Interstitial O paired with Al substituting for Cu in Cu (Fm3̄m, no. 225) (supercell: 108 sites, separation: 1.77 Å, shared host neighbors: none, Cu neighbors of O: 5) was studied in r²SCAN, where its d_min(O-Cu) equals 2.00 angstrom.